Calculations on an ordered monolayer of the silanetriol C6H3F5O3Si (O-H* + R-Si(OH)3 → O-Si(OH)2R* + H2O, R = pentafluorophenyl) on OH-terminated 4H-SiC(0001), one OH per outermost Si atom (molecules packed at 3.49 per nm², 2 to a cell) with optB88-vdW on rev-vdW-DF2 geometries (remark: this kind of calculation missed its lab check; on the hexagonally stacked one of this polytype's two terraces; such changes were mostly too negative; the silanes aren't cross-linked; the uncoated slab has two close forms, which differ in work function) yield a vacuum level shift ΔE_vac on coating, excluding band bending of 1.28 eV.
With ωB97M-V//ωB97X-D3(BJ), we obtain for the homogeneous gas reaction in which SnH3Cl and AlH3 swap ligands to yield SnH4 and AlH2Cl an Eckart tunnelling factor κ at 100 °C for the highest TS of 1, an Eckart tunnelling factor κ at 200 °C for the highest TS of 1, an Eckart tunnelling factor κ at 300 °C for the highest TS of 1 and an Eckart tunnelling factor κ at 400 °C for the highest TS of 1.
With PBEsol ΔSCF on r2SCAN+rVV10 geometries, we obtain for an F atom (in F3S; bonded to S; F-S 1.73 Å; one of 2 alike) of reacted SF4 (split into CH3F3S (with CH3 from the slab, with no bond to the surface) and F (on Si)) on α-cristobalite SiO2(101) with 2.4 OSiMe3 and 2.4 OH per nm² (coverage 0.61 per nm²) (remark: not checked against measurements; one of several forms of this termination; other products may be lower) a F 1s chemical shift referenced to gas-phase SF4, mean of 4 F bonded to S of -3.88 eV.
Calculations on orthorhombic (oIII, Pca2_1) ZrO2 with 1.56% of its oxygen sites left vacant without charge compensation (Zr32O63 cell, energetically most favorable orientation of this phase when held to the polar phase's (001) plane at +2% equibiaxial strain) with r²SCAN (remark: not checked against measurements) yield an energy referenced to the polar Pca21 film of -9.2 meV per formula unit.
With RPBE//r2SCAN+rVV10, we obtain for the reaction Ga* + 3 F* + 2 C2H6(g) → Ga vacancy + GaF(C2H5)2(g) + 2 HF(g) at a top Ga atom (originally bonded to 6 F) on sixfold-coordinated site on GaF3(01-12) (surface area of 2.01 nm² per cell) (remark: r2SCAN+rVV10 missed its lab check on which materials etch) a net reaction energy per atom removed of 3.75 eV.
With LC-ωPBE-D3(BJ)/SMD//B3LYP-D4, we obtain for Si–O scission in Si(OH)3-OH by H3PO4(aq) (2 extra explicit H2O, [etchant] = 1 M, associative pathway) (remark: this method missed its lab check) a ΔG_PC relative to isolated reactants (T = 25 °C) of 8.8 kJ mol⁻¹.
With PW6B95-D3(BJ)//ωB97X-D3(BJ), we obtain for the reactant complex of the gas-phase insertion SiH(N(CH3)2)3 + SiF2 → CH3N(CH3)Si(N(CH3)2)(SiHF2)N(CH3)CH3 (spin multiplicity 1) (remark: not checked against measurements) a ΔH_298 with respect to the isolated reactants of -72.2 kJ mol⁻¹.
Calculations on a free-standing (001) film of 6 cation layers cut from monoclinic (P21/c) ZrO2 (2×1 cell, bare, doped with 1 Ca for Zr and 1 O vacancy per 54 Å² cell, dopants in the middle layers) with PBEsol on r2SCAN+rVV10 geometries (remark: not checked against measurements; the doped film is only metastable) yield a solution energy per calcium atom from rock-salt CaO, releasing monoclinic ZrO2 of 0.985 eV per Ca and an absolute change in vacuum-level offset upon doping of 0.41 eV.